Simulation summary

BaCaOSb₂Sr₂ (space group I4mm, no. 107)
functional: HLE16
⟨ε∞⟩: 7.189
directionally averaged long-wavelength refractive index: 2.681

NiO₆PoSr₂ (space group C2/m, no. 12), N-for-O substitution (5-fold site), on 1 of 18 sublattice sites
functional: r2SCAN meta-GGA
substitution energy E_sub: 4.55 eV

Co₅CrGa₄ (space group P4/mmm, no. 123)
functional: optB86b-vdW
magnetic moment: 0.36 Bohr magnetons per atom

AtK(001) (space group Fm-3m, no. 225), 14.4 Å slab
functional: DFT (PBEsol)
E_vac − E_CBM: 2.35 eV

Pb4S2SeTe (space group Pm), neutral Se vacancy, 32-atom cell, from the pure elements
functional: vdW-DF-C09
remark: doubtful: it includes the strain energy of another functional's geometry
formation energy: 2.60 eV

CsK2Au2 (space group Cmc21), (100) surface, 7.7 Å film
functional: DFT (PBEsol)
density of states within about 0.2 eV of the Fermi energy: 0.544 states/eV per atom

BrI₃Na₄ (space group Pm-3m, no. 221), neutral Br vacancy, 32-atom cell, chemical potentials of the pure elements
functional: DFT (PBEsol)
formation energy: 4.03 eV

AuPSr (space group I-4m2, no. 119), neutral P vacancy, 30-atom supercell
functional: r2SCAN meta-GGA
mean outward displacement of first-shell atoms from the defect site: 0.099 angstrom
largest host-atom relaxation distance: 0.193 angstrom

B₂Ir₃Lu (space group P6/mmm, no. 191), Sc-for-Lu substitution, on 1 of 6 sublattice sites
functional: HSE06 hybrid DFT
substitution energy E_sub: 0.23 eV

CoP₂W(11-20) (space group P6₃/mmc, no. 194), 4.9 Å slab
functional: r2SCAN meta-GGA
remark: doubtful
density of states within about 0.2 eV of the Fermi energy: 0.631 states/eV per atom

Au₂CuTa, (110)-oriented slab, thickness t ≈ 8 Å
functional: HSE06 hybrid DFT
calculated Eg: 0.00 eV

Lu₂O₇Sn₂ (space group Fd-3m, no. 227), Y-for-Lu substitution, on 1 of 8 sublattice sites
functional: PET-OMat-S (machine-learned potential)
substitution energy E_sub: -0.02 eV

Cu₂Sn₃(0001) (space group R-3c, no. 167), 5.2 Å slab
functional: HSE06 hybrid DFT
remark: doubtful: it includes the strain energy of another functional's geometry
surface formation energy: 0.66 J/m2

L12 Pd₃V, Ge-for-Pd substitution, on 1 of 24 sublattice sites
functional: r2SCAN meta-GGA
remark: doubtful
density of states within about 0.4 eV of the Fermi energy: 0.723 states/eV per atom
spin polarisation in the vicinity of the Fermi level: 65.35 %
M_tot per cell: 14.31 Bohr magnetons

Ba3Au4 (space group Immm)
functional: r2SCAN+D3(BJ)
density of states within about 0.2 eV of the Fermi energy: 0.592 states/eV per atom

CoSi₂Ta₂ (space group C2/m, no. 12), Pt-for-Co substitution, on 1 of 6 sublattice sites
functional: HSE06 hybrid DFT
substitution energy E_sub: -0.37 eV